[hybrid DFT (HSE06)] •N≡Ga3 dangling bond with an added F, near the interface of Si3N4 on polar-face GaN, 1.0 Å into the GaN from interface 2, the N face, (000-1), of GaN against Si3N4 (remark: one site in one model; the site was built around H, so may be tight; a lower structure may be missing; a nearby site is lower; a lower state of another sort isn't counted; not checked against measurements): F binding energy at fixed charge state q = 0 (free-atom reference, positive = bound) = 2.71 eV, binding energy of F in the p-type limit (EF at the GaN VBM, free-atom reference, positive if bound) = 2.71 eV